First-principles data

yttrium iridium rhodium oxide (Y$_{6}$IrRhO$_{14}$) [C2, monoclinic] | r2SCAN (remark: doubtful: it includes the strain energy of another functional's geometry) | E$_{mix}$ (ref. Y$_{3}$IrO$_{7}$ and Y$_{3}$RhO$_{7}$, both C2221) 26.87 meV atom⁻¹